Computed values

At the r²SCAN+rVV10 level, glassy N36Si64 (density 2.362 g/cm³) (remark: a learned potential made the glass) shows a Cahill-Pohl minimum thermal conductivity at 300 K of 1.2 W/(m K), a Cahill-Pohl minimum thermal conductivity at high temperature of 1.6 W/(m K), a longitudinal speed of sound of 8.34 km/s and a transverse speed of sound of 5.08 km/s.

According to r²SCAN+rVV10, glassy ZrO2-La2O3-Nb2O5-Y2O3 (molar ratio 52.9:19.1:16.9:11) (remark: a learned potential made the glass) has a Cahill-Pohl minimum thermal conductivity at 300 K of 0.93 W/(m K), a Cahill-Pohl minimum thermal conductivity at high temperature of 1.1 W/(m K), a longitudinal speed of sound of 5.43 km/s and a transverse speed of sound of 2.73 km/s.

At the r²SCAN+rVV10 level, glassy In0.39Ga0.35Zn0.26O1.37 (remark: a learned potential made the glass) shows a Cahill-Pohl minimum thermal conductivity at 300 K of 0.94 W/(m K), a Cahill-Pohl minimum thermal conductivity at high temperature of 1.1 W/(m K), a longitudinal speed of sound of 5.05 km/s and a transverse speed of sound of 2.55 km/s.

At the r²SCAN+rVV10 level, glassy B53N26Si21 (density 2.115 g/cm³) (remark: a learned potential made the glass) shows a Cahill-Pohl minimum thermal conductivity at 300 K of 1.5 W/(m K), a Cahill-Pohl minimum thermal conductivity at high temperature of 2.1 W/(m K), a longitudinal speed of sound of 9.32 km/s and a transverse speed of sound of 5.40 km/s.

According to r²SCAN+rVV10, glassy Bi2O3-Al2O3-SiO2 (molar ratio 62.7:19.1:18.2) (remark: a learned potential made the glass) has a Cahill-Pohl minimum thermal conductivity at 300 K of 0.57 W/(m K), a Cahill-Pohl minimum thermal conductivity at high temperature of 0.60 W/(m K), a longitudinal speed of sound of 3.24 km/s and a transverse speed of sound of 1.76 km/s.

At the r²SCAN+rVV10 level, glassy ZrO2-Al2O3 (molar ratio 80.2:19.8) (remark: a learned potential made the glass) shows a Cahill-Pohl minimum thermal conductivity at 300 K of 1.2 W/(m K), a Cahill-Pohl minimum thermal conductivity at high temperature of 1.4 W/(m K), a longitudinal speed of sound of 6.31 km/s and a transverse speed of sound of 3.31 km/s.

According to r²SCAN+rVV10, glassy HfO2-Y2O3-SrO (molar ratio 78.7:12.4:9) (remark: a learned potential made the glass) has a Cahill-Pohl minimum thermal conductivity at 300 K of 0.86 W/(m K), a Cahill-Pohl minimum thermal conductivity at high temperature of 0.94 W/(m K), a longitudinal speed of sound of 4.62 km/s and a transverse speed of sound of 2.36 km/s.

At the r²SCAN+rVV10 level, glassy BaO-doped ZrO2 (19 mol% BaO) (remark: a learned potential made the glass) shows a Cahill-Pohl minimum thermal conductivity at 300 K of 0.92 W/(m K), a Cahill-Pohl minimum thermal conductivity at high temperature of 1.0 W/(m K), a longitudinal speed of sound of 5.36 km/s and a transverse speed of sound of 2.76 km/s.